Simulation summary

At the BEEF-vdW, on RPBE's structures level, Pd2MgSb (110) (Fm-3m) shows an adsorption energy of O by BEEF-vdW of 0.49 eV, an adsorption energy of CO by BEEF-vdW of -0.57 eV and an adsorption energy of O less that of CO by BEEF-vdW of 1.06 eV.

At the BEEF-vdW, on RPBE's structures level, InNi4Tm (100) (F-43m) shows an adsorption energy of O by BEEF-vdW of -0.86 eV.